orthorhombic Sn4Sb3Te (Cmmm); SOGGA11; density of states within about 0.4 eV of the Fermi level 0.463 states/eV per atom
tetragonal Ba2Pb6Se5S3 (I4/mmm); vdW-DF2 (remark: doubtful: it includes the strain energy of another functional's geometry); energy of formation -1.02 eV/atom